Calculated properties

r²SCAN run on O-doped (11-22)[1-100] symmetric tilt GB in hcp Ru, most stable interstitial site, one solute atom per 0.95 nm² (remark: this method missed its lab check) finished: solute segregation energy, referenced to an interstitial site in bulk Ru (negative values favour segregation) = -0.67 eV
r²SCAN run on B segregated to the coincidence interface between Ru(0001) and Ta-terminated TaN(0001) in the WC structure, one solute atom per 1.01 nm², matched at 16:13 surface cells, rotated by 13.9°, TaN strained by 2.2% and 2.2% (remark: not checked against measurements; an idealized interface, with no sites tried inside the TaN) finished: E_seg at the most stable segregation site, relative to an interstitial site in bulk Ru (negative if bound) = -1.73 eV